DFT results

According to PBE, CdSnTe₃ (space group R3m) (uniaxially strained by +1.5% along [11̄00]) has an average DOS within approximately ±0.2 eV of the Fermi level of 0.573 states/eV per atom, a strain-induced change in total energy of 0.651 meV/atom and a σ_uniaxial (tensile > 0) of 0.552 GPa.

At the SCAN level, antiperovskite Sc3AlC (space group Pm-3m) (remark: doubtful) shows an average DOS within approximately ±0.2 eV of the Fermi level of 0.132 states/eV per atom.

At the optB88-vdW level, Ge₃Si₂Sn (space group P3m1) ((0001) biaxial strain, ε = +1%) shows an average DOS within approximately ±0.2 eV of the Fermi level of 0.036 states/eV per atom.

At the r2SCAN+rVV10 level, AuN₂ (space group Fmmm) shows an average DOS within approximately ±0.2 eV of the Fermi level of 0.608 states/eV per atom and an average Fermi velocity of 3.980 10⁵ m/s.